Relaxed structures from a DFT study of the gas-phase protolysis SiCl(OH)3 + H2O → Si(OH)4 + HCl

They can include metastable forms and fragments. Learned potentials proposed many of the starting structures.

The reactants' complex (1 Cl, 5 H, 4 O and 1 Si atoms, singlet), relaxed in ωB97X-D3(BJ):
11
pbc="F F F"
O 2.101 1.084 -0.853
H 2.4 0.495 -1.553
Si 0.869 0.548 0.064
O 0.928 -1.055 0.225
H 0.064 -1.499 0.344
O -0.617 0.914 -0.557
H -0.825 1.848 -0.659
Cl 1.046 1.558 1.83
O -1.787 -1.597 0.237
H -2.345 -1.607 1.024
H -1.834 -0.688 -0.103
